{"compound": "Rh(111) surface with adsorbed Rh(cyclo[CCHCHCHCH])(CH2CHCHCH2)", "method": "rev-vdW-DF2", "remark": "this method missed its lab check", "formation energy referenced to solid Rh and gas-phase CH4 and H2 [eV]": 7.72}
{"compound": "InGaZnO4 (amorphous, quench rate = 3 K/ps)", "system": "O vacancy (charge +1; the missing O was bonded to 1 In, 1 Ga and 1 Zn; nearest metals Ga at 1.9 Å, In at 2.1 Å, Zn at 2.2 Å, Ga at 3.6 Å and Ga at 3.7 Å)", "method": "r²SCAN", "remark": "not checked against measurements; a learned potential made the glass; this form is never the stable one in HSE06", "second-moment width √M2 of the full In, Ga and H ESR hyperfine envelope [mT]": 102.7, "standard deviation of the complete electron paramagnetic resonance line shape from hyperfine coupling to all indium, gallium and hydrogen nuclei but the single largest contributor [mT]": 31.4, "spin delocalization (participation ratio, fraction of the ~170-atom cell)": 0.033}
{"compound": "Pca2₁ ZrO2 with Mg on 3.12% and Nb on 6.25% of the cation sites", "system": "fully relaxed, single Zr29Nb2MgO64 SQS", "method": "r²SCAN", "⟨ε^S⟩, static relative permittivity": 26.8, "εa at fixed strain (static, long axis)": 22.4, "b-axis static k value at fixed strain": 29.3, "static dielectric constant along the polar c axis at fixed strain": 28.9}
{"compound": "gas-phase dissociative ionization e⁻ + HfEtCl3 → HfEtCl2 + Cl⁺ + 2 e⁻", "method": "ωB97M-V//ωB97X-D3(BJ)", "remark": "not checked against measurements", "thermochemical reaction threshold ΔE(0 K) [eV]": 18.44}
{"compound": "gaseous HfBr(NMe2)2⁻", "system": "anion of: bromobis(dimethylamido)hafnium", "method": "ωB97M-V//ωB97X-D3(BJ)", "spin multiplicity of the ground state": 1}
{"compound": "wurtzite AlN doped with 8.33% Sc on the cation sites", "system": "(0001) film, equibiaxial strain -2%, one SQS realization, cell contents Al44Sc4N48", "method": "LDA", "remark": "not checked against measurements", "a-axis lattice constant [angstrom]": 3.063, "lattice parameter c [angstrom]": 5.025}
{"compound": "wz-AlN with V_Al at the 180° DW on (10-10)", "system": "inversion boundary IDB* with zigzag structure, defect with q = -3, periodic wall area 93 Å² per defect", "method": "r2SCAN on r2SCAN+rVV10 geometries", "remark": "not checked against measurements; uncorrected for its images' field, which can attract the wall", "defect binding energy at the domain wall, where positive values favor binding [eV]": 0.624, "absolute difference in defect energy between the two domains [eV]": 0.000}
{"compound": "O-vacancy defect near the interface of an amorphous Al2O3 film on amorphous InGaZn4O7", "system": "0.7 Å into the amorphous Al2O3 from interface 1, total charge +1, reaction: H in the O vacancy → the vacancy + H on a nearby anion", "method": "r2SCAN + harmonic transition-state theory", "remark": "one path at one site in one model; only H's modes are counted; no tunnelling; not checked against measurements", "ratio of forward rate constants for H and D, kf(H)/kf(D), at 125 °C": 1.9, "ratio of forward rate constants for H and D, kf(H)/kf(D), at 400 °C": 1.6}
{"compound": "gas-phase dissociation Cu(hfac) → Cu + hfac", "system": "hfac: hexafluoroacetylacetonato", "method": "ωB97M-V//ωB97X-D3(BJ)", "remark": "not checked against measurements", "energy required to break the bond at T = 0 K [eV]": 3.77}
{"compound": "gas-phase reaction Ru(PF3)5 → Ru(PF3)4 + PF3", "method": "a collision-limit estimate on r2SCAN-D4//PBE0-D3(BJ)", "remark": "not checked against measurements", "upper-bound log10 k(p→∞) at 200 °C, with k in s⁻¹": -0.5, "upper-bound log10 k(p→∞) at 300 °C, with k in s⁻¹": 3.1, "upper-bound log10 k(p→∞) at 400 °C, with k in s⁻¹": 5.6}
{"compound": "wurtzite Al0.67Sc0.33N with Y on 12.5% of the cation sites", "system": "stress-free, one quasi-random Al26Sc16Y6N48 cell, lowest unconstrained path found for polarization reversal in 48 formula units", "method": "HSE06 on r2SCAN+rVV10 geometries", "remark": "not checked against measurements", "switching barrier Eb [meV per formula unit]": 49.7}
{"compound": "gas-phase reaction AsH2(iBu) → AsH2 + iBu", "method": "ωB97M-V//PBE0-D3(BJ)", "bond dissociation enthalpy at 298 K [kJ/mol]": 253.0, "ΔrG (298 K, 1 bar) [kJ/mol]": 201, "ΔrG (500 K, 1 bar) [kJ/mol]": 165, "ΔrG (700 K, 1 bar) [kJ/mol]": 129}
{"compound": "neutral Ni atom interacting with a second neutral Ni atom in vacuum", "system": "lowest-energy state found, with respect to the isolated atoms", "method": "scalar-relativistic CCSD(T)", "remark": "not checked against measurements", "interaction potential at an internuclear distance of 0.25 Å [eV]": 8304.3, "interaction potential at an internuclear distance of 0.3 Å [eV]": 5371.9, "interaction potential at an internuclear distance of 0.35 Å [eV]": 3670.1, "interaction potential at an internuclear distance of 0.4 Å [eV]": 2524.7, "interaction potential at an internuclear distance of 0.45 Å [eV]": 1721.7, "interaction potential at an internuclear distance of 0.5 Å [eV]": 1199.5}
{"compound": "amorphous oxide of In and Zn in the atomic ratio 5:1", "system": "O atom (bonded to 3 In and 1 Zn; 2.87 Å from the defect) at interstitial H (charge +1; as a hydroxyl; nearest metals Zn at 2.2 Å, In at 2.5 Å, In at 2.5 Å, Zn at 2.7 Å and In at 2.8 Å)", "method": "HSE06 on r2SCAN geometries", "remark": "such values missed their lab check; a learned potential made the glass", "oxygen-17 quadrupolar coupling C_Q [MHz]": -1.75}
{"compound": "unsupported (001) nanosheet comprising 6 cationic layers of orthorhombic Pca21-HfO2", "system": "polar along c, 1×2 in-plane supercell, 2 ion pairs adsorbed (OH⁻ on the positive side, H⁺ on the negative side), 2 substitutional lutetium on hafnium sites and 1 oxygen vacancy per 52 Å² supercell, dopants in the cation plane nearest the positive polar surface", "method": "LDA on r2SCAN+rVV10 geometries", "remark": "not checked against measurements; includes a lasting rearrangement of the host; sensitive to the arrangement of H", "change in vacuum-level discontinuity on dopant incorporation (surface with positive polarization charge minus surface with negative polarization charge) [eV]": -0.12}
{"compound": "Cu(hfac)2 adsorbed on Al-terminated θ-CuAl2(001) precovered with 2.7 CH3 per nm²", "system": "1.83 nm² cell, hfac: hexafluoroacetylacetonate", "method": "optB88-vdW//rev-vdW-DF2", "remark": "the same calculation in rev-vdW-DF2 missed its lab check on clean surfaces; the surface itself rearranges; it may split as it lands", "chemisorption or physisorption energy (negative if bound) [eV]": -6.61, "change in adsorption energy relative to the clean surface (positive = weaker binding) [eV]": -0.02}